Simulation summary

According to r2SCAN+rVV10, the band of the C-C stretch of CH bonded to two C and Hf (the higher in wavenumber of 2 such; 2 modes per cell) at the reacting site after the step O-Hf(C5H5)(NMe2)2* → O-HfH(C5H5)(NMe2)* + MeN=CH2 (earlier: HfCp(NMe2)3 binds at O-H and loses NMe2 as HNMe2) on α-cristobalite SiO2(101) with a single-silanol density of 4.9 nm⁻² (1.6 nm² cell) (remark: the product may have lower forms) has a mean length of the stretching bonds of 1.416 Å, a Cartesian force constant between the bond's two atoms (along the bond) of 29.0 eV/Å² and a share of the named motion in the band of 72 %. According to rev-vdW-DF2, the band of the Ge-Si stretch of Si bonded to three Cl and Ge (mixed with the skeletal bend at Si bonded to three Cl and Ge; symmetric Si-Cl stretch of Cl bonded to Si; one mode per cell) at the reacting site after the step SiCl2(g) + Cl* → SiCl3* (at a surface Ge atom next to Ge) on Cl:Si(001)-2×1 (2.4 nm² cell) (remark: the product may have lower forms) has a mean length of the stretching bonds of 2.403 Å.